Simulation summary

Task: estimate the r²SCAN+rVV10, without spin-orbit coupling, at 300 K result for monoclinic AgZnInSe$_{3}$ in Cm.
Answer: density-of-states mass of the electrons 0.08 mₑ and density-of-states mass of the holes 2.17 mₑ

Q: What does r2SCAN give for YAG (Y3Al5O12) in Ia-3d?
A: The density-of-states mass of the electrons is 1.10 mₑ, the density-of-states mass of the holes is 5.41 mₑ, the electrons' least distance to the next band, among the states near their edge is 0.24 eV, the electron mass in the lightest direction is 1.13 mₑ, the electron mass in the heaviest direction is 1.13 mₑ and the distance from the electrons' edge to the other spin's is 0.00 eV.